First-principles data

r2SCAN+rVV10 gives Si2P4O3F2 (space group P2_1, #4) a calculated Kane energy of the transition across the least direct gap of 2.42 eV.

r2SCAN+rVV10 predicts that germanium ditelluride (space group I-42d, #122) has a calculated Kane energy of the transition across the least direct gap of 0.00 eV and a calculated height of the onset of absorption above the band gap of 0.94 eV.

DFT-r2SCAN predicts that Hg3Ge3Si5O17 (space group C2, #5) has a calculated Kane energy of the transition across the least direct gap of 0.19 eV.

DFT-r2SCAN predicts that MoTeSe (space group P-6m2) has a calculated Kane energy of the transition across the least direct gap of 0.04 eV.

DFT-r2SCAN gives NaCa4Nb3S12 (space group P2_1/c, #14) (gap: HSE06, wavelength: 589, thickness: 500) a calculated Kane energy of the transition across the least direct gap of 0.13 eV.

DFT-r2SCAN predicts that TlNbWO6 (space group Ima2) (gap: HSE06, wavelength: 589, thickness: 500) has a calculated Kane energy of the transition across the least direct gap of 0.14 eV.

r2SCAN+rVV10 gives CsSb3Te2 (space group P-3m1, #164) a calculated Kane energy of the transition across the least direct gap of 2.56 eV.

DFT-r2SCAN gives Rb2CuTaS4 (space group Fddd, #70) a calculated Kane energy of the transition across the least direct gap of 0.46 eV.

DFT-r2SCAN predicts that CdSiSe2S (space group C2/m, #12) has a calculated Kane energy of the transition across the least direct gap of 0.00 eV.

DFT-r2SCAN gives Hg2Mo2O7 (space group P-1, #2) a calculated Kane energy of the transition across the least direct gap of 0.32 eV.

r2SCAN+rVV10 predicts that RbScS2 (space group R-3m, #166) has a calculated Kane energy of the transition across the least direct gap of 2.06 eV.

DFT-r2SCAN gives Rb2LiSb (space group P6_3/mmc, #194) a calculated Kane energy of the transition across the least direct gap of 0.00 eV and a calculated height of the onset of absorption above the band gap of 0.20 eV.